MnFe₅Ni₄ in P4mm by PBEsol → B_0 205 GPa
Cu4GaTe5 in R3m by PBEsol → B_0 61 GPa
SrCaMg₄O₆ in C2/m by rigid-ion Morse (force field) → B_0 116 GPa
CdHg₂S₂Se in Cmc2₁ by Stillinger-Weber (force field) → B_0 61 GPa